gaseous Ru(allyl)2(cod), name: bis(allyl)(1,5-cyclooctadiene)ruthenium; B2GP-PLYP-D3(BJ)//ωB97X-D3(BJ) (remark: not checked against measurements; the ion is at best metastable); adiabatic electron affinity EA_ad (anion undergoes rearrangement) -0.24 eV; vertical detachment energy of the rearranged negative ion 1.52 eV
gaseous SnMe2(CH2Ph), name: (benzyl)dimethyltin; ωB97M-V//ωB97X-D3(BJ) (remark: not checked against measurements); AEA 1.84 eV
gaseous Ir(CO)(SMe2), name: carbonyl(dimethyl sulfide)iridium; ωB97M-V//ωB97X-D3(BJ) (remark: not checked against measurements); AEA 0.43 eV
gaseous MnS, name: manganese monosulfide; CCSD(T)//ωB97X-D3(BJ) (remark: not checked against measurements; a ground state's spin is unsure); AEA 1.89 eV; vertical photodetachment energy of the anion 1.97 eV
gaseous SnMe3F, name: fluorotrimethyltin; PBE0-D3(BJ)//ωB97X-D3(BJ) (remark: not checked against measurements; the ion is at best metastable; a dipole-bound anion wouldn't show in this basis); AEA -0.19 eV
gaseous RuF5, name: ruthenium pentafluoride; ωB97M-V//ωB97X-D3(BJ) (remark: not checked against measurements; a ground state's spin is unsure); AEA 4.80 eV; vertical photodetachment energy of the anion 5.52 eV
gaseous ZnMe(OSiMe3), name: methyl(trimethylsiloxo)zinc; PBE0-D3(BJ)//ωB97X-D3(BJ) (remark: not checked against measurements; the ion is at best metastable); AEA -0.03 eV; vertical photodetachment energy of the anion 1.13 eV
gaseous WF4(OtBu), name: (tert-butoxo)tetrafluorotungsten; ωB97M-V//ωB97X-D3(BJ) (remark: not checked against measurements); AEA 1.78 eV
gaseous IrCp(CO)(SMe2), name: carbonyl(cyclopentadienyl)(dimethyl sulfide)iridium; B2GP-PLYP-D3(BJ)//ωB97X-D3(BJ) (remark: not checked against measurements; the ion is at best metastable; a dipole-bound anion wouldn't show in this basis); AEA (anion consists of loosely bound fragments) -0.26 eV
gaseous BH(OH2), name: aquahydridoboron; CCSD(T)//ωB97X-D3(BJ) (remark: not checked against measurements; a structure keeps a stray imaginary mode; the neutral has a lower form; more diffuse functions might bind the anion more); AEA (anion consists of loosely bound fragments) 3.59 eV
gaseous Si(NC4H8), name: (pyrrolidino)silicon; r2SCAN-D4//ωB97X-D3(BJ) (remark: not checked against measurements; a ground state's spin is unsure); AEA 0.34 eV; vertical photodetachment energy of the anion 0.57 eV
gaseous SeCl, name: selenium monochloride; r2SCAN-D4//ωB97X-D3(BJ) (remark: this method's mean absolute error is over its lab check's limit); AEA 2.33 eV